First-principles data

the product complex of the gas-phase ligand exchange SiHBr3 + AlH3 → SiH2Br2 + AlH2Br, singlet; PBE0-D3(BJ)//ωB97X-D3(BJ) (remark: not checked against measurements); relative enthalpy ΔH at 298 K (isolated reactants taken as zero) -114.5 kJ/mol
reactant complex of the gas-phase protolysis Nb((CH3)3CN)(N(CH3)2)3 + N2H4 → Nb((CH3)3CN)(N(CH3)2)2(NH2NH) + HN(CH3)2, 2S+1 = 1; ωB97M-V//ωB97X-D3(BJ) (remark: not checked against measurements); relative enthalpy ΔH at 298 K (isolated reactants taken as zero) -38.9 kJ/mol
product complex of the vapor-phase ligand redistribution Al(C2H5)3 + SiCl(CH3)3 → Al(C2H5)2Cl + Si(CH2CH3)(CH3)3, 2S+1 = 1; PBE0-D3(BJ)//ωB97X-D3(BJ) (remark: not checked against measurements); relative enthalpy ΔH at 298 K (isolated reactants taken as zero) -98.3 kJ/mol
product complex of the vapor-phase ligand redistribution Hf(CH3O)2(CH3)2 + Al(CH3)3 → Hf(CH3O)(CH3)3 + Al(CH3O)(CH3)2, 2S+1 = 1; ωB97M-V//ωB97X-D3(BJ) (remark: not checked against measurements); relative enthalpy ΔH at 298 K (isolated reactants taken as zero) -138.3 kJ/mol
reactant complex of the gas-phase ligand exchange PtH(CH3)2Cp + AlH3 → PtH2(CH3)Cp + AlH2(CH3), 2S+1 = 1; ωB97M-V//ωB97X-D3(BJ) (remark: not checked against measurements); relative enthalpy ΔH at 298 K (isolated reactants taken as zero) -52.2 kJ/mol
intermediate of the gas-phase reaction MoO2Br2 + Si(OH)3(Si(OH)3) → MoO2(Si(OH)3)Br + SiBr(OH)3, singlet, whose only reacting bonds are the old Si-Si and the new Si-Br, off the path; second reactant: a molecular model of an oxygen vacancy, which is an Si-Si bond; surface modeled: silica; r2SCAN-D4//ωB97X-D3(BJ) (remark: not checked against measurements); relative enthalpy ΔH at 298 K (isolated reactants taken as zero) -25.0 kJ/mol
ligand-exchange intermediate for InCl3(g) + BBr3(g) → InBrCl2(g) + BBr2Cl(g), singlet, with both the reactant and the product bonds; r2SCAN-D4//ωB97X-D3(BJ) (remark: not checked against measurements); relative enthalpy ΔH at 298 K (isolated reactants taken as zero) -34.0 kJ/mol
gas-phase reactant complex of WO2Cl2 + CH3CH(CH3)OH -> WO2(CH3CH(CH3)O)Cl + HCl (protolysis), 2S+1 = 1; PBE0-D3(BJ)//ωB97X-D3(BJ) (remark: not checked against measurements); relative enthalpy ΔH at 298 K (isolated reactants taken as zero) -55.0 kJ/mol
prereaction complex for gas-phase formation of Ti(NH2)2I2 and HI from Ti(NH2)I3 and NH3 by protonolysis, 2S+1 = 1; PBE0-D3(BJ)//ωB97X-D3(BJ) (remark: not checked against measurements); relative enthalpy ΔH at 298 K (isolated reactants taken as zero) -70.0 kJ/mol
product complex of the vapor-phase ligand redistribution Al(C2H5)2(CH3) + Zn(C2H5)2 → Al(C2H5)3 + Zn(C2H5)(CH3), 2S+1 = 1; PBE0-D3(BJ)//ωB97X-D3(BJ) (remark: not checked against measurements); relative enthalpy ΔH at 298 K (isolated reactants taken as zero) -55.1 kJ/mol
prereaction complex for gas-phase formation of MoO(NH2)2Cl2 and HCl from MoO(NH2)Cl3 and NH3 by protonolysis, 2S+1 = 1; PW6B95-D3(BJ)//ωB97X-D3(BJ) (remark: not checked against measurements); relative enthalpy ΔH at 298 K (isolated reactants taken as zero) -83.6 kJ/mol
prereaction complex for gas-phase formation of HfCl2F2 and HCl from HfCl3F and HF by protonolysis, 2S+1 = 1; PBE0-D3(BJ)//ωB97X-D3(BJ) (remark: not checked against measurements); relative enthalpy ΔH at 298 K (isolated reactants taken as zero) -27.7 kJ/mol
product complex of the gas-phase protolysis Rh(EtCp)(CO)2 + CH3SH → Rh(CH3S)(CO)2 + EtCpH, singlet; EtCpH: 1-ethylcyclopentadiene; r2SCAN-D4//ωB97X-D3(BJ) (remark: not checked against measurements); relative enthalpy ΔH at 298 K (isolated reactants taken as zero) -0.7 kJ/mol
product complex of the gas-phase ligand exchange Hf(N(CH3)2)3Cp + AlCl3 → Hf(N(CH3)2)2CpCl + Al(N(CH3)2)Cl2, 2S+1 = 1; ωB97M-V//ωB97X-D3(BJ) (remark: not checked against measurements); relative enthalpy ΔH at 298 K (isolated reactants taken as zero) -254.1 kJ/mol
reactant complex of the gas-phase protolysis TaH2Cp2F + HF → TaHCp2F2 + H2, 2S+1 = 1; r2SCAN-D4//ωB97X-D3(BJ) (remark: not checked against measurements); relative enthalpy ΔH at 298 K (isolated reactants taken as zero) -54.6 kJ/mol
reactant complex of the gas-phase ligand exchange WOF4 + SiH3N(CH3)2 → WO(N(CH3)2)F3 + SiH3F, 2S+1 = 1; ωB97M-V//ωB97X-D3(BJ) (remark: not checked against measurements); relative enthalpy ΔH at 298 K (isolated reactants taken as zero) -97.6 kJ/mol